Calculated properties

* TaNbP2 (Imm2): DFT-PBE (remark: doubtful: it includes the strain energy of another functional's geometry) formation energy -1.0 eV per atom
* Li2AgIn2 (R3m): DFT (LDA) (remark: doubtful: it includes the strain energy of another functional's geometry) formation energy -0.3 eV per atom
* Mg6SiSn2 (Immm): TPSS formation energy -0.2 eV per atom
* Al2CS (R3m): DFT-r2SCAN (remark: doubtful: it includes the strain energy of another functional's geometry) formation energy -0.6 eV per atom
* Co5AgPd (P2_1/m): DFT-PBE formation energy 0.2 eV per atom
* normal spinel magnesium orthostannate (Fd-3m): PBE+D3 formation energy -2.3 eV per atom
* Al3In2GaTe3Se3, sheet: DFT-PBEsol formation energy -0.4 eV per atom
* Ge2Si (P3m1): PET-OMat-S (machine-learned potential) formation energy 0.0 eV per atom
* In3Sb3SeTe4S4 (Cm): DFT-PBE (remark: doubtful: it includes the strain energy of another functional's geometry) formation energy -0.3 eV per atom
* Hf4CP4 (I4/mmm): DFT-PBE (remark: doubtful: it includes the strain energy of another functional's geometry) formation energy -0.6 eV per atom
* SrCaO2 (P-6m2): PBE+D3(BJ) (remark: doubtful: it includes the strain energy of another functional's geometry) formation energy -2.8 eV per atom
* Sn2Si3C2Ge3 (Cm): DFT-PBE formation energy 0.3 eV per atom
* ZrTiAl2Sb2 (F222): DFT-PBE formation energy -0.4 eV per atom
* Li9Bi2Sb (Immm): BLYP formation energy -0.6 eV per atom
* Sn3PbGe4Si4 (Cm): MACE-MPA-0 (machine-learned potential) formation energy 0.1 eV per atom
* TiPtSe3Te (Cm), nanosheet, 1-layer-thick film: PBE+D3(BJ) formation energy -0.5 eV per atom